r²SCAN+rVV10 run on Si(100)-(2×1) surface made up of H–Si–Si–OH dimers with all OH groups on one side of the row, band of the bend of OH bonded to Hf and Si (one mode per cell) at the reacting site after the step O-H* + HfCl4 → O-HfCl3* + HCl, cell covering 1.2 square nanometres (remark: the product may have lower forms) finished: wave number (harmonic) = 1062 cm-1, harmonic frequency of the deuterated isotopologue (D replacing H) = 784 cm-1
r²SCAN+rVV10 run on Fe_2 cluster on the clean m-HfO2(-111) surface, lowest-energy structure found, unreacted with the surface (remark: this method missed its lab check) finished: energy per metal atom referenced to the bulk phase of the metal = 2.31 eV, Eb = (E_slab + n E_atom − E_cluster/slab)/n = 2.57 eV
ωB97M-V//ωB97X-D3(BJ) run on gas-phase dissociation BCl2(Me-amd)⁺ → BCl2 + Me-amd⁺ (rearranged), Me-amd: N,N'-dimethylacetamidinato (remark: not checked against measurements) finished: 0 K dissociation energy = 5.26 eV
PBEsol on HSE06 geometries run on low quartz (silicon(IV) oxide), technetium incorporated on the silicon sublattice, charge +2, spin 1/2, about C2 symmetry, nucleus: O with 1 Si at 1.73 Å and 1 Tc at 1.75 Å, 1.75 Å from the atom with the most spin, mean of 2 alike finished: isotropic ¹⁷O hyperfine constant A_iso = -3.76 MHz, electron–nuclear dipolar coupling constant T for ¹⁷O (A∥ = A_iso + 2T) = -13.2 MHz, nuclear quadrupole coupling constant of ¹⁷O = -3.75 MHz, local spin population from Voronoi analysis = 0.070 electrons
LC-ωPBE-D3(BJ)/SMD//B3LYP-D4 run on Si–O bond cleavage in Si(OSiH3)2F-OSiH3 (a cluster model of SiO2) by H2PO4⁻ in aqueous solution, 3 added explicit waters, c(etchant) = 1 mol/L, associative path instead of the lowest path located (remark: this method missed its lab check) finished: activation free energy at 25 °C (largest rise from the reactants or any earlier minimum) = 47.3 kJ/mol
r²SCAN+rVV10 run on bare (110) face of tungsten, reaction SiH3(nBu) → C4H11Si* + H* (by C-H scission; SiH3(nBu) = butylsilane), cell footprint 1.13 nm² finished: q_Bader of the reacting W atom at the transition state = 0.35 e, q_Bader of the reacting C atom at the transition state = -0.19 e, q_Bader of the reacting H atom at the transition state = -0.22 e
one-shot HSE06 on r²SCAN+rVV10 orbitals and geometries run on free-standing (001) slab of monoclinic (P21/c) ZrO2 with 6 cation layers, 2 O replaced by NH on each surface per 27 Å² cell (remark: this method missed its lab check; sensitive to the arrangement of H; the k-mesh can miss a band edge) finished: bulk-referenced ionization potential (average of the two surfaces) = 6.63 eV
LDA on r²SCAN+rVV10 geometries run on free-standing (0001) film of 4 cation layers cut from layered hexagonal (P63/mmc) ZnO, indices defined for lattice constants 3.4, 3.4, 4.4 Å, nothing adsorbed (remark: not checked against measurements) finished: surface energy (mean of both faces) = 0.66 J m-2, ΔE vs. bulk WZ (P63mc) = 330.7 meV per cation, energy of the crystal that it was cut from relative to the bulk wurtzite (P63mc) phase = 123.7 meV per cation, absolute electrostatic potential energy difference between the vacuum regions on either side of the slab = 0.00 eV